Computed values

## amorphous 43.9La<sub>2</sub>O<sub>3</sub>-56.1ZrO<sub>2</sub> (mol%)
r2SCAN results
remark: a learned potential made the glass
ε(0): 26.6

## a-Sb<sub>41</sub>Se<sub>50</sub>Te<sub>9</sub>
r2SCAN with HSE06's shift results
remark: a learned potential made the glass; this method failed a lab check: Tauc gap, between like materials
calculated Tauc-plot optical bandgap: 1.12 eV

## amorphous C89N6Si5 at 2.926 g/cm³
r2SCAN+rVV10 results
remark: a learned potential made the glass
Young's modulus E: 510 GPa
average coordination number: 3.50
avg. bond length: 1.540 Å
energy of formation ΔE<sub>f</sub>: 0.523 eV per atom
mean normal stress (positive in compression): 6.1 GPa

## a-Sb<sub>40</sub>P<sub>9</sub>Se<sub>51</sub>
r2SCAN with HSE06's shift results
remark: a learned potential made the glass
index of refraction at 1550 nm: 3.513